Q: What does HSE give for a defect pair of an Al-on-Si substitution and interstitial O in β-silicon nitride [#176] (charge 0, spin 1/2, about C1 symmetry, nucleus: Si with 4 N at 1.72 to 1.74 Å, 3.07 Å from the atom with the most spin) (remark: the isotropic part lacks core polarization)?
A: The smallest-magnitude principal value of the ²⁹Si hyperfine tensor is 11.9 MHz, the intermediate-magnitude principal value of the ²⁹Si hyperfine tensor is 12.6 MHz and the largest-magnitude principal value of the ²⁹Si hyperfine tensor is 13.1 MHz.

Task: estimate the HSE result for Cu on Si's site in zinc-blende SiGe [F-43m] (an ordered alloy, charge -2, spin 1/2, about Cs symmetry, nucleus: Si with 4 Ge at 2.39 to 2.41 Å, 5.96 Å from the atom with the most spin) (remark: the isotropic part lacks core polarization).
Answer: smallest-magnitude principal value of the ²⁹Si hyperfine tensor -7.17 MHz, intermediate-magnitude principal value of the ²⁹Si hyperfine tensor -7.35 MHz and largest-magnitude principal value of the ²⁹Si hyperfine tensor -13.3 MHz

Q: What does HSE give for a C self-interstitial in 3C-silicon carbide [#216] (3C polytype, charge 0, spin 1, about D2d symmetry, nucleus: Si with 4 C at 1.78 to 1.89 Å, 1.78 Å from the atom with the most spin, mean of 4 alike) (remark: the isotropic part lacks core polarization)?
A: The smallest-magnitude principal value of the ²⁹Si hyperfine tensor is -43.4 MHz, the intermediate-magnitude principal value of the ²⁹Si hyperfine tensor is -43.8 MHz and the largest-magnitude principal value of the ²⁹Si hyperfine tensor is -56.2 MHz.

Task: estimate the HSE result for the In–vacancy pair in silicon (Si) (charge -2, spin 1/2, about C2h symmetry, nucleus: Si with 3 Si at 2.34 to 2.39 Å and 1 In at 2.83 Å, with the most spin, mean of 4 alike) (remark: the isotropic part lacks core polarization).
Answer: smallest-magnitude principal value of the ²⁹Si hyperfine tensor -153 MHz, intermediate-magnitude principal value of the ²⁹Si hyperfine tensor -154 MHz and largest-magnitude principal value of the ²⁹Si hyperfine tensor -206 MHz

Task: estimate the HSE result for B on Si's site next to N on O's site in α-quartz SiO2 [P3221] (charge +1, spin 1/2, about C1 symmetry, nucleus: Si with 3 O at 1.59 to 1.60 Å and 1 N at 1.89 Å, 1.89 Å from the atom with the most spin) (remark: the isotropic part lacks core polarization).
Answer: smallest-magnitude principal value of the ²⁹Si hyperfine tensor 24.3 MHz, intermediate-magnitude principal value of the ²⁹Si hyperfine tensor 25.6 MHz and largest-magnitude principal value of the ²⁹Si hyperfine tensor 27.0 MHz

Task: estimate the HSE result for a vacancy of O next to a vacancy of O in HfSiO4 [I41/amd] (charge -1, spin 1/2, about C1 symmetry, nucleus: Si with 3 O at 1.69 to 1.70 Å, 3.02 Å from the atom with the most spin) (remark: this charge is never the stable one; the isotropic part lacks core polarization).
Answer: smallest-magnitude principal value of the ²⁹Si hyperfine tensor 65.7 MHz, intermediate-magnitude principal value of the ²⁹Si hyperfine tensor 79.5 MHz and largest-magnitude principal value of the ²⁹Si hyperfine tensor 86.3 MHz

Q: What does HSE give for a Si-on-N substitution in gallium nitride (GaN) (charge 0, spin 1/2, about C1 symmetry, nucleus: Si with 4 Ga at 2.22 to 2.31 Å, part of the defect and with the most spin) (remark: the isotropic part lacks core polarization)?
A: The smallest-magnitude principal value of the ²⁹Si hyperfine tensor is 59.8 MHz, the intermediate-magnitude principal value of the ²⁹Si hyperfine tensor is 60.4 MHz and the largest-magnitude principal value of the ²⁹Si hyperfine tensor is -125 MHz.

Task: estimate the HSE result for a Cu-on-Si substitution in sinoite (disilicon dinitride oxide) (charge +1, spin 2, about C1 symmetry, nucleus: Si with 1 O at 1.61 Å and 3 N at 1.71 to 1.74 Å, 3.19 Å from the atom with the most spin) (remark: the isotropic part lacks core polarization).
Answer: smallest-magnitude principal value of the ²⁹Si hyperfine tensor 7.79 MHz, intermediate-magnitude principal value of the ²⁹Si hyperfine tensor 8.04 MHz and largest-magnitude principal value of the ²⁹Si hyperfine tensor 8.29 MHz